DFT results

formula  symmetry  system  theory  remark  result
ordered Sc0.25Al0.25In0.5N  P2/m  -  PBE  -  wavenumber of the lowest-lying optical phonon at the Brillouin zone centre (negative if imaginary) 117.3 cm⁻¹
ordered In0.5Ga0.5S0.5Se0.5  R3m  -  PBE+D3(BJ)  -  wavenumber of the lowest-lying optical phonon at the Brillouin zone centre (negative if imaginary) 48.93 cm⁻¹
FeMn3Ni12  P4/mmm  -  SevenNet-l3i5 (machine-learned potential)  -  wavenumber of the lowest-lying optical phonon at the Brillouin zone centre (negative if imaginary) 75.24 cm⁻¹
europium hexaboride  Pm-3m  -  r2SCAN  -  wavenumber of the lowest-lying optical phonon at the Brillouin zone centre (negative if imaginary) 149.4 cm⁻¹
cadmium dichloride  -  2D form, in-plane uniaxial ε = +3%, ⊥ shortest lattice translation  revTPSS  -  wavenumber of the lowest-lying optical phonon at the Brillouin zone centre (negative if imaginary) 120.2 cm⁻¹
ordered PbZr0.5Hf0.5O3  P4mm  -  MACE-MPA-0 (machine-learned potential)  -  wavenumber of the lowest-lying optical phonon at the Brillouin zone centre (negative if imaginary) -58.53 cm⁻¹
Y2Sc5GaN8  P4/mmm  -2% biaxial strain in the (001) plane  SevenNet-l3i5 (machine-learned potential)  -  wavenumber of the lowest-lying optical phonon at the Brillouin zone centre (negative if imaginary) -57.29 cm⁻¹
W3Re7  P3m1  -  MACE-MPA-0 (machine-learned potential)  -  wavenumber of the lowest-lying optical phonon at the Brillouin zone centre (negative if imaginary) -33.55 cm⁻¹
rock-salt zirconium(III) nitride  Fm-3m  under biaxial strain of +2.4% in the (001) plane  PET-MAD-S 1.6 (machine-learned potential)  -  wavenumber of the lowest-lying optical phonon at the Brillouin zone centre (negative if imaginary) 414.0 cm⁻¹
lithium bismuthate  R-3  in the LiNbO3 lattice  SevenNet-0+D3(BJ) (machine-learned potential)  -  wavenumber of the lowest-lying optical phonon at the Brillouin zone centre (negative if imaginary) 93.26 cm⁻¹
3C-SiC  F-43m  -1% biaxial strain in the (001) plane  PBE  -  wavenumber of the lowest-lying optical phonon at the Brillouin zone centre (negative if imaginary) 785.4 cm⁻¹
GeHfO3  Pm-3m  -  SevenNet-0 (machine-learned potential)  -  wavenumber of the lowest-lying optical phonon at the Brillouin zone centre (negative if imaginary) -294.6 cm⁻¹
Ni3PdSi4  Pm  -  GFN1-xTB (tight binding)  doubtful: it relaxed to a cell whose proportions differ from the given one's by over 8%  wavenumber of the lowest-lying optical phonon at the Brillouin zone centre (negative if imaginary) 72.15 cm⁻¹
STe5Zn6  P-4m2  -  Stillinger-Weber (force field)  -  wavenumber of the lowest-lying optical phonon at the Brillouin zone centre (negative if imaginary) 40.01 cm⁻¹
B4InSb5  Cm  -  SevenNet-l3i5 (machine-learned potential)  -  wavenumber of the lowest-lying optical phonon at the Brillouin zone centre (negative if imaginary) 41.78 cm⁻¹
ordered In0.5Ga0.25Al0.25Sb  P-42m  -  MACE-MPA-0 (machine-learned potential)  -  wavenumber of the lowest-lying optical phonon at the Brillouin zone centre (negative if imaginary) 43.26 cm⁻¹
La3O6Ti  P3m1  -  SevenNet-l3i5 (machine-learned potential)  -  wavenumber of the lowest-lying optical phonon at the Brillouin zone centre (negative if imaginary) -148.9 cm⁻¹
Al3Sn  Pm-3n  -  WC  -  wavenumber of the lowest-lying optical phonon at the Brillouin zone centre (negative if imaginary) -43.48 cm⁻¹
CSiSnTa  P3m1  -  PET-MAD-S 1.6 (machine-learned potential)  -  wavenumber of the lowest-lying optical phonon at the Brillouin zone centre (negative if imaginary) -37.56 cm⁻¹
Se4SnTi  P3m1  +1.5% strain applied along the [0001] axis  PBE+D3(BJ)  -  wavenumber of the lowest-lying optical phonon at the Brillouin zone centre (negative if imaginary) 20.42 cm⁻¹
cesium lithium lanthanum chloride  P4/mmm  -  PET-MAD-S 1.6 (machine-learned potential)  -  wavenumber of the lowest-lying optical phonon at the Brillouin zone centre (negative if imaginary) -167.3 cm⁻¹
hexagonal chromium disilicide  -  pressurized to 1.5 GPa  PET-OMat-S+D3(BJ) (machine-learned potential)  -  wavenumber of the lowest-lying optical phonon at the Brillouin zone centre (negative if imaginary) 217.7 cm⁻¹
Co3Pt  Pm-3m  pressurized to 15 GPa  PBEsol  -  wavenumber of the lowest-lying optical phonon at the Brillouin zone centre (negative if imaginary) 142.7 cm⁻¹
hexagonal BaTiO3  P63/mmc  +2% uniaxial strain along [1-100]  PBE  -  wavenumber of the lowest-lying optical phonon at the Brillouin zone centre (negative if imaginary) -188.5 cm⁻¹
ordered Ge0.75Si0.25  P-4m2  +2% strain applied along the [001] axis  r2SCAN  -  wavenumber of the lowest-lying optical phonon at the Brillouin zone centre (negative if imaginary) 96.36 cm⁻¹
BiIn6Sb5  P-4m2  -  PET-OMAD-S (machine-learned potential)  -  wavenumber of the lowest-lying optical phonon at the Brillouin zone centre (negative if imaginary) 28.81 cm⁻¹
CSi5  P-3m1  -  PET-OMAD-S (machine-learned potential)  -  wavenumber of the lowest-lying optical phonon at the Brillouin zone centre (negative if imaginary) 69.04 cm⁻¹
SSbZn  Pnma  -  PET-OMat-S (machine-learned potential)  -  wavenumber of the lowest-lying optical phonon at the Brillouin zone centre (negative if imaginary) -45.65 cm⁻¹
ordered Sn0.5Si1.5Ge3Pb  P31m  under biaxial strain of -2.4% in the (0001) plane, other dimensions fixed  PET-OMat-S (machine-learned potential)  -  wavenumber of the lowest-lying optical phonon at the Brillouin zone centre (negative if imaginary) 18.03 cm⁻¹
In2GaAs3  I-4m2  -  PBE  -  wavenumber of the lowest-lying optical phonon at the Brillouin zone centre (negative if imaginary) 49.81 cm⁻¹
LaY4N5  R-3m  -1% biaxial strain in the (0001) plane  PBE  -  wavenumber of the lowest-lying optical phonon at the Brillouin zone centre (negative if imaginary) -44.05 cm⁻¹
RbH2PO3Te  Cm  on the lattice of KH2PO3Te  PBEsol  -  wavenumber of the lowest-lying optical phonon at the Brillouin zone centre (negative if imaginary) 75.29 cm⁻¹; one-third of the trace of the high-frequency dielectric tensor 3.446; long-wavelength refractive index n∞ averaged over polarisation directions 1.856